Calculated properties

SrAg2S2 (space group P-3m1) by PBEsol (remark: without LO-TO splitting) => highest phonon wavenumber at q = 0 (without LO–TO splitting) 259 cm-1
Al3Rh2 (space group I4/mmm) by HISS => DOS within ~0.2 eV of E_F 0.449 states/eV per atom
HgPbSn2Te4 (space group P2/m) by vdW-DF3-opt1 => atomic volume 31.0 Å3/atom
SrAgBi (space group P63mc) by r2SCAN (remark: without LO-TO splitting) => highest phonon wavenumber at q = 0 (without LO–TO splitting) 136 cm-1
CoPt3 (space group C2/m), +3.6% biaxial strain in the (001) plane, other dimensions held by PBEsol => softest optical mode frequency at q = 0 (negative if unstable) 71.41 cm-1
BaIrF6 (space group R-3m) by LDA (remark: without LO-TO splitting) => highest phonon wavenumber at q = 0 (without LO–TO splitting) 652 cm-1
ferroelectric LiNbO3 (space group R3c), +2.4% shear strain between [0001] and [1-100] by PBEsol+DMFT => largest persistent d-electron local moment in the paramagnet 0.042 Bohr magnetons, largest instantaneous d-electron local moment 1.359 Bohr magnetons
1T-MnSe2 (space group P-3m1), +0.75% biaxial strain in the (0001) plane by LDA => DOS within ~0.2 eV of E_F 0.673 states/eV per atom, mean magnitude of the group velocity on the Fermi surface 2.385 10⁵ m/s, spin polarization around the Fermi energy -41.17 %, highest spin moment of any atom 2.815 Bohr magnetons [observed: unstrained MnSe2 (pyrite, Pa-3): ordered moment 5 μB (for Mn)]
Mg2Se2Te5Zn5 (space group R3m) by SevenNet-0 (machine-learned potential) => B_0 43 GPa
ordered TaPTe0.75Se0.25 (space group C2) by PBEsol (remark: doubtful: it relaxed to a cell whose proportions differ from the given one's by over 8%) => B_0 123 GPa
CsNaTeBr4Cl2 (space group C2) by r2SCAN => computed E_g 2.97 eV
antifluorite Mg2Si, +2% biaxial strain in the (111) plane by sX-LDA (remark: doubtful: the gap is so narrow that the bands may be crossed or inverted) => computed direct band gap 1.668 eV [observed: unstrained Mg2Si (Fm-3m): smallest direct gap 2.17 eV]